PdRuZr2 (P4/mmm), neutral Ru-on-Zr antisite, supercell of 32 atoms by r²SCAN → average outward movement of the atoms coordinating the defect site -0.034 Å, maximum displacement of a host atom from its unrelaxed position 0.348 Å
Zn4Th (I4/mmm), Mg dopant on a Zn site (4-fold site), 1/20 substitution by r²SCAN → unit-cell parameter a 4.269 Å, lattice constant c 10.30 Å, average distance from the impurity site to the 4 nearest atoms 2.624 Å, change in average atomic volume 1.531 %
GaCoGe (P4/nmm) by GGA-PBEsol → net spin moment 0.16 μB/atom
Mg2Sc2MnS6, (110) film, about 10 Å thick (on the ordered crystal's own axes), with Se for the outermost S by HSE06 → EA 3.72 eV
ZnRhY (P31m), neutral Rh-on-Y antisite, supercell of 27 atoms by GGA-PBEsol → DOS within ~0.4 eV of E_F 0.505 states/eV per atom
Zn3Hg2MgTe6 (P3m1) by WC → computed maximum gap around the Fermi energy 0.425 eV, computed E_LUMO − E_HOMO 0.425 eV
TiInF5 (Imm2), (010) slab, 4.5 Å slab by HSE12 → VBM depth below vacuum 8.21 eV
Pb4S2SeTe (R-3m), Ga substituting for Pb (next to 3 S and 3 Se), 1 in 16 by HSE06 (remark: doubtful: it includes the strain energy of another functional's geometry) → substitution energy 1.18 eV
CdMgSTe (P3m1) by r²SCAN → computed maximum gap around the Fermi energy 0.933 eV, computed E_LUMO − E_HOMO 0.933 eV
Ta2VFe (P4/mmm) by PET-OMat-S (machine-learned potential) → G_Hill 65.96 GPa, VRH-averaged elastic modulus E 177.7 GPa, C11 269.7 GPa, C12 160.0 GPa, C13 145.7 GPa, C33 303.3 GPa
Fr2TaSCl5 (I4mm), Br substituting for Cl (site 1 of 2), 1 in 20 by revTPSS → computed maximum gap around the Fermi energy 2.408 eV, computed E_LUMO − E_HOMO 2.408 eV
GdLuO3 (Pnma) by HISS → computed band-gap energy 6.95 eV